DFT results

| Compound | Space group | System | Theory | Result |
|---|---|---|---|---|
| Ge2ON2 | Cmc2_1 | - | r²SCAN | % change in a per 1% change in cell volume 0.32; percentage b-axis strain at 1% volumetric strain 0.42; per cent change in c-axis length for a unit-cell volume change of 1 per cent 0.27 |
| YNiGe3 | Cmmm | - | r²SCAN | pressure derivative of the highest mode frequency 4.8 cm-1/GPa; Grüneisen constant of the highest-frequency vibration 1.64; lowest Grüneisen parameter among modes from 50 cm-1 upward 0.9; bulk modulus 105 GPa |
| LiC5H3O2N4·2H2O | P1 | electron transport | r²SCAN with spin–orbit coupling | Seebeck coefficient at room temperature and a carrier concentration of 1e+18 cm⁻³ -633 uV/K; Seebeck coefficient at room temperature and a carrier concentration of 1e+19 cm⁻³ -434 uV/K; Seebeck coefficient at room temperature and a carrier concentration of 1e+20 cm⁻³ -239 uV/K; Seebeck coefficient at room temperature and a carrier concentration of 1e+21 cm⁻³ -71 uV/K |
| BaGaAsO | P63mc | at 300 K | r²SCAN | phononic part of the thermal conductivity for heat flow along the crystallographic a axis 7.5 W/m·K; lattice contribution to the b-axis thermal conductivity 7.5 W/m·K; lattice thermal conductivity along [001] 3.8 W/m·K |